Calculated properties

MnS2 in P63mc, -1.2% biaxial strain in the (0001) plane
functional: r2SCAN+rVV10
net magnetic moment: 1.0 μB per atom

Cu1 Fe1 Ir6 in P4/mmm, -2.4% axial strain in the [110] direction
functional: PBEsol
net magnetic moment: 0.3 μB per atom

Co2 In2 Ni1 in R3m
functional: HSE06
net magnetic moment: 0.8 μB per atom

Mg1 Mn1 Ru2 in R-3m, (0001) plane strained biaxially by +3%, remaining dimensions unchanged
functional: PBEsol
net magnetic moment: 0.0 μB per atom

B2 MnPd in Pm-3m, -3% biaxial strain in the (111) plane
functional: PBEsol
remark: not the ground state
net magnetic moment: 2.2 μB per atom

Co4CuIn in F-43m
functional: HSE06
net magnetic moment: 1.1 μB per atom

Cu2 S5 Sr2 U1 in C2/m, +2% axial strain in the [001] direction
functional: PBEsol
net magnetic moment: 0.2 μB per atom

Ag2 Br1 Cl5 V1 in I4mm
functional: HSE06
net magnetic moment: 0.1 μB per atom

As2 Fe1 U1 in P4/nmm, +2% axial strain in the [100] direction
functional: PBEsol+SOC
net magnetic moment: 0.0 μB per atom

Ba2 Fe1 O6 Ru1 in P4/mmm, P4/mmm configuration, 33% heteroatomic pairs
functional: HSE06
net magnetic moment: 0.7 μB per atom

Cu2 Hf1 Mn1 S4 in I-42m, biaxial ε∥ = +2%, (010) plane
functional: r2SCAN
net magnetic moment: 0.0 μB per atom

Cu2 Ni6 Zn1 in Fmmm
functional: LDA+SOC
net magnetic moment: 0.2 μB per atom